r2SCAN gives Al2 Ga4 O9 [C2/m] a signed distance to the hull of all other phases (positive above) of 5 meV/atom.

PBEsol predicts that Ca1 Ge2 Pt2 [P4/nmm] has a theoretical density of 10.35 g cm⁻³ and a Fermi-level density of states of 0.46 per eV per atom.

r2SCAN+rVV10 gives F5 Li1 Si1 [C2/c] a net magnetization of 0.00 Bohr magnetons per atom.

r2SCAN gives B1 Be3 Cu1 S5 [C222_1] a theoretical density of 3.04 g cm⁻³, a signed distance to the hull of all other phases (positive above) of 13 meV/atom and a cohesive energy (E_coh) of 4.52 eV atom⁻¹.

r2SCAN gives Ba4 Cu7 Ge3 P13 [R3c] a theoretical density of 5.18 g cm⁻³, a signed distance to the hull of all other phases (positive above) of 2 meV/atom, a cohesive energy (E_coh) of 3.93 eV atom⁻¹ and a Fermi-level density of states of 0.02 per eV per atom.

HSE06 gives As2 O6 S1 [C2] a calculated VBM–CBM gap of 5.37 eV.

r2SCAN gives C1 Ir1 Th3 [Cmcm] a V/N of 23.4 A^3/atom.

HSE06 predicts that Ag1 Bi1 Li2 Se3 [Cc] has a calculated Eg (direct) of 2.71 eV.

r2SCAN predicts that Ac4 Al1 Mg1 Si6 [P6_3/mmc] has a V/N of 24.8 A^3/atom.

HSE06 predicts that F4 Li5 O2 V1 [P-3m1] has a calculated Eg (direct) of 3.02 eV and a theoretical density of 3.18 g cm⁻³.

r2SCAN predicts that Na2CaOsH6 [R-3] has a highest Γ-point phonon frequency without LO–TO splitting of 2112 cm⁻¹.

r2SCAN predicts that Al4 Ca1 Sr1 [F-43m] has a CIELAB a* − b* of 13.